First-principles data

DFT (LDA) gives Ga1 O6 Sb1 Sn1 in P42nm, No. 102 a density of 6.83 g/cm³.

DFT-PBEsol predicts that Na1 S3 Y2(01-13) in P-3m1, No. 164 has a work function of 2.7 eV.

DFT-HSE06 gives hexagonal gadolinium sesquioxide in P-3m1, No. 164 a theoretical band gap of 5.6 eV. In the lab, Gd2O3 (cubic, Ia-3) shows a band gap of 5.4 eV.

DFT-r2SCAN gives Si39C41 in P1 a density of 3.23 g/cm³, an energy above competing phases of 41 meV/atom and a cohesive energy of 6.43 eV/atom.